Calculated properties

| Crystal | Symmetry | Functional | Calculated minimum vertical gap between the valence and conduction bands [eV] | Calculated electronic band gap Eg with SOC included [eV] |
|---|---|---|---|---|
| MoO2F2 | Fmm2, #42 | HSE06 | 5.50 | 4.31 |